First-principles data

1. CsBiMn4Te3 (Amm2), (113) surface: r²SCAN+rVV10 surface formation energy 0.41 J m⁻²
2. AcNiO3 (Pm-3m): DFT (r2SCAN) elastic shear modulus 112 GPa, modulus of elasticity 281 GPa
3. MgAuInSe2 (I4/mmm, no. 139): r²SCAN+rVV10 ρ 7.68 g/cm3, energy relative to competing phases 214 meV atom⁻¹, atomization energy per atom 3.38 eV atom⁻¹, electronic DOS g(EF) 0.27 per eV per atom
4. Ag2InAlO4 (P312): DFT (r2SCAN) ρ 6.85 g/cm3, energy relative to competing phases 43 meV atom⁻¹, atomization energy per atom 4.56 eV atom⁻¹
5. V2NiSbPo (P-6m2): DFT (r2SCAN) E(lowest non-altermagnetic order) − E(lowest altermagnetic order) 0.0 meV per magnetic atom
6. Ni6O5F2 (R-3m, no. 166), transition: Néel: HSE06 fit to orders T_N^MF (HSE06, energy mapping) 419 K, θCW (HSE06, fit to magnetic configurations) -318 K, magnon bandwidth from HSE06 energy mapping 127 meV, spin-wave velocity (HSE06, total-energy mapping) 27.1 km s⁻¹
7. CoIr2S5 (P21/m, no. 11): HSE06+D3 calculated band-gap energy 1.98 eV
8. MnCo2Ir (I-4m2, no. 119): DFT (r2SCAN) (remark: the magnetic order is undecided) maximum local moment m_max 3.39 μ_B, spontaneous magnetization 0.11 T, magnitude of the spin polarization at the Fermi level 53 %, energy of the lowest non-ferromagnetic order relative to the ferromagnetic state -2 meV per magnetic atom